Simulation summary

| Compound | Symmetry | Method | Theoretical band-gap energy [eV] |
|---|---|---|---|
| LaScCCl2 | P21/m | DFT (r2SCAN) | 1.18 |